Simulation summary

We ran RPBE on ReO3-type scandium trifluoride and found that its optical dielectric constant is 2.21.